Calculated properties

ωB97M-V//r2SCAN+rVV10 run on AlMe2(OiPr) adsorbed on bare amorphous InGaZnO4, non-dissociative adsorption, θ = 0.86 nm⁻² (remark: not checked against measurements; one small patch, and a learned potential made the glass; counts from the monomer, though the vapour can be largely dimers) finished: adsorption energy, defined as E(adsorbate/surface) − E(surface) − E(free adsorbate) = -3.42 eV